Calculated properties

With DFT-r2SCAN, we obtain for tetragonal CoNi12Sb3 [P4/mmm, tetragonal] a mean Bader basin volume V_Bader of Co of 10.6 Å^3, a mean Bader basin volume V_Bader of Ni of 11.2 Å^3 and a mean Bader basin volume V_Bader of Sb of 16.1 Å^3.
With DFT-r2SCAN, we obtain for tetragonal HfRuRhSn [I-4m2, tetragonal] a mean Bader basin volume V_Bader of Hf of 12.6 Å^3, a mean Bader basin volume V_Bader of Ru of 18.8 Å^3, a mean Bader basin volume V_Bader of Rh of 18.4 Å^3 and a mean Bader basin volume V_Bader of Sn of 16.6 Å^3.
Calculations on cubic Cs2TlRuCl6 [Fm-3m, cubic] with r2SCAN+rVV10 yield a mean Bader basin volume V_Bader of Cs of 39.2 Å^3, a mean Bader basin volume V_Bader of Tl of 27.0 Å^3, a mean Bader basin volume V_Bader of Ru of 13.4 Å^3 and a mean Bader basin volume V_Bader of Cl of 30.4 Å^3.
With r2SCAN+rVV10, we obtain for triclinic PuSnBr5 [P-1, triclinic] a mean Bader basin volume V_Bader of Pu of 21.2 Å^3, a mean Bader basin volume V_Bader of Sn of 24.4 Å^3 and a mean Bader basin volume V_Bader of Br of 35.9 Å^3.
With r2SCAN+rVV10, we obtain for Tl3Ce2USe6 [C2/m] a mean Bader basin volume V_Bader of Tl of 31.7 Å^3, a mean Bader basin volume V_Bader of Ce of 21.5 Å^3, a mean Bader basin volume V_Bader of U of 22.6 Å^3 and a mean Bader basin volume V_Bader of Se of 34.6 Å^3.
With DFT-r2SCAN, we obtain for Ca2CoSn2 [C2/m] a mean Bader basin volume V_Bader of Ca of 15.4 Å^3, a mean Bader basin volume V_Bader of Co of 20.6 Å^3 and a mean Bader basin volume V_Bader of Sn of 37.8 Å^3.
With r2SCAN+U, we obtain for monoclinic Mn2FeO4 [C2/c, monoclinic] a mean Bader basin volume V_Bader of Mn of 9.9 Å^3, a mean Bader basin volume V_Bader of Fe of 7.7 Å^3 and a mean Bader basin volume V_Bader of O of 12.7 Å^3.
With DFT-r2SCAN, we obtain for Ca3La [P4/nmm] a mean Bader basin volume V_Bader of Ca of 39.2 Å^3 and a mean Bader basin volume V_Bader of La of 50.4 Å^3.
Calculations on orthorhombic MoNiAsO [Pmmn, orthorhombic] with DFT-r2SCAN yield a mean Bader basin volume V_Bader of Mo of 12.0 Å^3, a mean Bader basin volume V_Bader of Ni of 11.2 Å^3, a mean Bader basin volume V_Bader of As of 16.1 Å^3 and a mean Bader basin volume V_Bader of O of 8.8 Å^3.
Calculations on hexagonal Eu2Ni2Br [P-6m2, hexagonal] with DFT-r2SCAN yield a mean Bader basin volume V_Bader of Eu of 21.8 Å^3, a mean Bader basin volume V_Bader of Ni of 19.6 Å^3 and a mean Bader basin volume V_Bader of Br of 35.8 Å^3.
Calculations on tetragonal BaPr2CoS5 [I4/mcm, tetragonal] with DFT-r2SCAN yield a mean Bader basin volume V_Bader of Ba of 26.3 Å^3, a mean Bader basin volume V_Bader of Pr of 19.1 Å^3, a mean Bader basin volume V_Bader of Co of 12.4 Å^3 and a mean Bader basin volume V_Bader of S of 27.3 Å^3.
With DFT-r2SCAN, we obtain for triclinic Na6OsO6(O2) [P-1, triclinic] a mean Bader basin volume V_Bader of Na of 8.2 Å^3, a mean Bader basin volume V_Bader of Os of 9.0 Å^3 and a mean Bader basin volume V_Bader of O of 15.8 Å^3.
With r2SCAN+rVV10, we obtain for monoclinic Sr2Ni [C2/m, monoclinic] a mean Bader basin volume V_Bader of Sr of 37.7 Å^3 and a mean Bader basin volume V_Bader of Ni of 34.4 Å^3.
With DFT-r2SCAN, we obtain for tetragonal Ba4CaAg [P4/mmm, tetragonal] a mean Bader basin volume V_Bader of Ba of 49.1 Å^3, a mean Bader basin volume V_Bader of Ca of 64.3 Å^3 and a mean Bader basin volume V_Bader of Ag of 44.7 Å^3.
Calculations on rhombohedral Ca2BiZrO6 [R3, rhombohedral] with DFT-r2SCAN yield a mean Bader basin volume V_Bader of Ca of 12.1 Å^3, a mean Bader basin volume V_Bader of Bi of 15.8 Å^3, a mean Bader basin volume V_Bader of Zr of 10.4 Å^3 and a mean Bader basin volume V_Bader of O of 15.1 Å^3.
Calculations on monoclinic Sr3RhBi [C2/m, monoclinic] with r2SCAN+rVV10 yield a mean Bader basin volume V_Bader of Sr of 26.2 Å^3, a mean Bader basin volume V_Bader of Rh of 38.8 Å^3 and a mean Bader basin volume V_Bader of Bi of 60.1 Å^3.
Calculations on trigonal Sr2Ca4La [P3m1, trigonal] with DFT-r2SCAN yield a mean Bader basin volume V_Bader of Sr of 39.9 Å^3 and a mean Bader basin volume V_Bader of La of 65.7 Å^3.
Calculations on NiPd12Au6 [R-3] with DFT-r2SCAN yield a mean Bader basin volume V_Bader of Ni of 11.5 Å^3, a mean Bader basin volume V_Bader of Pd of 15.2 Å^3 and a mean Bader basin volume V_Bader of Au of 17.1 Å^3.
Calculations on tetragonal CrMnRuGe [I-4m2, tetragonal] with DFT-r2SCAN yield a mean Bader basin volume V_Bader of Cr of 10.8 Å^3, a mean Bader basin volume V_Bader of Mn of 11.2 Å^3, a mean Bader basin volume V_Bader of Ru of 17.2 Å^3 and a mean Bader basin volume V_Bader of Ge of 15.6 Å^3.
With DFT-r2SCAN, we obtain for LuNpON [Pmma] a mean Bader basin volume V_Bader of Lu of 13.8 Å^3, a mean Bader basin volume V_Bader of Np of 23.5 Å^3, a mean Bader basin volume V_Bader of O of 13.0 Å^3 and a mean Bader basin volume V_Bader of N of 16.8 Å^3.
Calculations on CoNi5Pt6 [Cmmm] with DFT-r2SCAN yield a mean Bader basin volume V_Bader of Co of 9.7 Å^3, a mean Bader basin volume V_Bader of Ni of 9.9 Å^3 and a mean Bader basin volume V_Bader of Pt of 16.5 Å^3.
With r2SCAN+U, we obtain for orthorhombic Ag2NiCoF7 [Imma, orthorhombic] a mean Bader basin volume V_Bader of Ag of 18.9 Å^3, a mean Bader basin volume V_Bader of Ni of 8.5 Å^3, a mean Bader basin volume V_Bader of Co of 7.4 Å^3 and a mean Bader basin volume V_Bader of F of 12.6 Å^3.
With r2SCAN+rVV10, we obtain for Tl3Cd2NpSe6 [C2/m] a mean Bader basin volume V_Bader of Tl of 29.0 Å^3, a mean Bader basin volume V_Bader of Cd of 18.2 Å^3, a mean Bader basin volume V_Bader of Np of 19.7 Å^3 and a mean Bader basin volume V_Bader of Se of 30.1 Å^3.
With DFT-r2SCAN, we obtain for cubic Ce6Ni6P17 [I-43m, cubic] a mean Bader basin volume V_Bader of Ce of 20.4 Å^3, a mean Bader basin volume V_Bader of Ni of 13.3 Å^3 and a mean Bader basin volume V_Bader of P of 18.4 Å^3.